{"compound": "bare α-Al2O3(0001)", "system": "surface Al atom (bonded to 3 O, and to N of the adsorbate; 0.5 Å above the adsorbate-free surface's top heavy atom) beside intact adsorbed SiH2(NHtBu)2, coverage 0.73 per nm²", "method": "r²SCAN ΔSCF on r²SCAN+rVV10 geometries", "remark": "its lab check passed, but had no case like this; partly dissociated, with a bond stretched by over 18%; a bond of the surface opens", "ΔE_B(Al 2p3/2) relative to the substrate line [eV]": -0.29, "initial-state term of ΔE_B(Al 2p3/2) relative to the substrate line [eV]": -0.51, "final-state (screening) contribution to the Al 2p3/2 binding energy shift from the substrate line [eV]": 0.22}
{"compound": "bare RuAl(110)", "system": "surface Al atom (bonded to 6 Ru and 4 Al, and to Al of the adsorbate; 0.1 Å below the adsorbate-free surface's top heavy atom) beside intact adsorbed AlMe2Cl, coverage 1.00 per nm²", "method": "PBEsol ΔSCF on r²SCAN+rVV10 geometries", "remark": "its lab check passed, but had no case like this; at best metastable, as a reacted form is lower", "ΔE_B(Al 2p3/2) relative to the substrate line [eV]": 0.16}
{"compound": "AlN(0001), with NH2 on three in four of the top Al atoms and NH3 on the rest", "system": "Al atom (bonded to 3 C, and to N of the surface) of intact adsorbed AlMe3, coverage 1.00 per nm²", "method": "r²SCAN ΔSCF on r²SCAN+rVV10 geometries", "remark": "its lab check passed, but had no case like this; the slab has an unscreened polarization field; the slab's own field lowers the top's lines by roughly 0.55 eV against the substrate's", "ΔE_B(Al 2p3/2) relative to the substrate line [eV]": -1.15, "initial-state term of ΔE_B(Al 2p3/2) relative to the substrate line [eV]": -1.58}
{"compound": "bare NiAl(110)", "system": "surface Al atom (bonded to 6 Ni and 4 Al, and to Zn of the adsorbate; level with the adsorbate-free surface's top heavy atom; one of 2 alike) beside intact adsorbed ZnMe2, coverage 1.08 per nm²", "method": "RPBE ΔSCF on r²SCAN+rVV10 geometries", "remark": "its lab check passed, but had no case like this; at best metastable, as a reacted form is lower", "ΔE_B(Al 2p3/2) relative to the substrate line [eV]": -0.01}